DFT results

formula	case	theory	distance from the Se atom to its nearest neighbour, O (charge +6) [Å]	displacement of the Se atom from the lattice site (charge +6) [Å]	distance from the Se atom to its nearest neighbour, Ce (charge 0) [Å]	displacement of the Se atom from the lattice site (charge 0) [Å]
ceria (cerium dioxide)	Se replacing O	DD-RSH-CAM	1.71	2.03	2.64	0.00